DFT results

Q: What does HSE give for Ba1 S3 Th1 [Cmcm]?
A: The total magnetic moment per atom is 0.00 μB/atom.

Task: estimate the r2SCAN+rVV10, at 0 K, by one route result for stibiotantalite (TaSbO4).
Answer: Psp 33.0 μC cm⁻²

Task: estimate the r2SCAN+rVV10, an upper bound result for I1 Nb1 O2 [Pnma].
Answer: energy gain from the polar distortion 0.0 meV/atom and polarization switching barrier 0.0 meV/atom

Q: What does r2SCAN+rVV10, from the optical spectrum give for As2 Cs1 Rh2 [I4/mmm] (wavelength: 633, thickness: 10)?
A: The free-carrier plasma energy is 3.32 eV.